Computed values

| formula | symmetry | method | result | lab value |
|---|---|---|---|---|
| Pb2C | I-4m2 | DFT (r2SCAN) | mass density 9.458 g/cm^3; mean nearest-neighbor separation 2.468 Å; unit cell dimension a 3.687 Å; c lattice constant 22.03 Å; mean first-shell distance at the Pb site 2.640 Å | - |
| Al$_3$As$_2$Sb | Imm2 | DFT (r2SCAN) | mass density 3.915 g/cm^3; mean nearest-neighbor separation 2.492 Å; unit cell dimension a 4.133 Å; cell parameter along the b axis 12.39 Å; c lattice constant 5.838 Å; mean distance d$_{avg}$ of the 4 nearest atoms from the Al site 2.532 Å | - |
| CdHNa$_2$Sb | P4/mmm | DFT (r2SCAN) | mass density 4.769 g/cm^3; mean nearest-neighbor separation 2.462 Å; unit cell dimension a 4.466 Å; c lattice constant 4.908 Å; mean distance d$_{avg}$ of the 2 nearest atoms from the Cd site 2.454 Å | - |
| Sr2CP2BrI | Cm | DFT (r2SCAN) | mass density 3.378 g/cm^3; mean nearest-neighbor separation 2.447 Å; unit cell dimension a 8.844 Å; cell parameter along the b axis 5.259 Å; c lattice constant 9.919 Å; conventional unit cell angle β 103.6 degrees | - |
| In$_7$PSb$_6$ | I$\bar{4}$m2 | DFT (r2SCAN) | mass density 5.501 g/cm^3; mean nearest-neighbor separation 2.788 Å; unit cell dimension a 4.584 Å; c lattice constant 44.98 Å; mean distance d$_{avg}$ of the 4 nearest atoms from the In site 2.800 Å | - |
| Al$_4$SSb$_4$Zn | R3m | hybrid DFT (HSE06) | mass density 4.155 g/cm^3; mean nearest-neighbor separation 2.562 Å; unit cell dimension a 4.298 Å; c lattice constant 51.90 Å; mean distance d$_{avg}$ of the 4 nearest atoms from the Zn site 2.593 Å | - |
| Al$_8$CaLa$_3$ | P3m1 | DFT (r2SCAN) | mass density 4.193 g/cm^3; mean nearest-neighbor separation 2.991 Å; unit cell dimension a 5.736 Å; c lattice constant 9.348 Å; mean distance d$_{avg}$ of the 16 nearest atoms from the Ca site 3.393 Å | - |
| In$_3$PdZn$_4$ | P4/mmm | DFT (r2SCAN) | mass density 7.976 g/cm^3; mean nearest-neighbor separation 2.857 Å; unit cell dimension a 3.179 Å; c lattice constant 14.68 Å; mean first-shell distance at the In site 3.119 Å | - |
| Au$_5$Rh$_3$Ti$_4$ | C2/m | DFT (r2SCAN) | mass density 12.99 g/cm^3; mean nearest-neighbor separation 2.689 Å; unit cell dimension a 8.005 Å; cell parameter along the b axis 8.008 Å; c lattice constant 6.248 Å; conventional unit cell angle β 108.6 degrees | - |
| AsHgMgP$_3$Sn$_2$ | P1 | DFT (r2SCAN) | mass density 5.055 g/cm^3; mean nearest-neighbor separation 2.543 Å; unit cell dimension a 5.939 Å; cell parameter along the b axis 5.981 Å; c lattice constant 7.179 Å; average distance d$_{avg}$ from As to the 4 nearest atoms 2.625 Å | - |
| ILiO$_6$Ti$_2$ | R3 | hybrid DFT (HSE06) | mass density 4.859 g/cm^3; mean nearest-neighbor separation 1.975 Å; unit cell dimension a 5.217 Å; c lattice constant 14.16 Å; mean distance d$_{avg}$ of the 6 nearest atoms from the Ti site 2.005 Å | - |
| ordered In<sub>2.5</sub>Al<sub>0.5</sub>P<sub>2</sub>Bi | P3m1, No. 156 | DFT (r2SCAN) | mass density 5.533 g/cm^3; mean nearest-neighbor separation 2.591 Å; unit cell dimension a 4.298 Å; c lattice constant 21.44 Å; mean distance d$_{avg}$ of the 4 nearest atoms from the Bi site 2.826 Å | - |
| AlCuGaNi | P4mm | DFT (r2SCAN) | mass density 7.347 g/cm^3; mean nearest-neighbor separation 2.498 Å; unit cell dimension a 2.907 Å; c lattice constant 5.856 Å; mean distance d$_{avg}$ of the 14 nearest atoms from the Cu site 2.714 Å | - |
| N$_4$Nb$_2$WZr | P3m1 | DFT (r2SCAN) | mass density 9.919 g/cm^3; mean nearest-neighbor separation 2.181 Å; unit cell dimension a 2.977 Å; c lattice constant 11.28 Å; mean distance d$_{avg}$ of the 6 nearest atoms from the W site 2.155 Å | - |
| CuPt-type AsGa$_2$Sb | - | DFT (r2SCAN) | mass density 5.401 g/cm^3; mean nearest-neighbor separation 2.509 Å; unit cell dimension a 4.180 Å; c lattice constant 20.49 Å; mean distance d$_{avg}$ of the 4 nearest atoms from the Ga site 2.561 Å | - |
| LaNi2B2C | I4/mmm | DFT (r2SCAN) | mass density 6.897 g/cm^3; mean nearest-neighbor separation 1.897 Å; unit cell dimension a 3.780 Å; c lattice constant 9.770 Å; mean distance d$_{avg}$ of the 4 nearest atoms from the Ni site 2.116 Å | a = 3.801 Å (298 K) |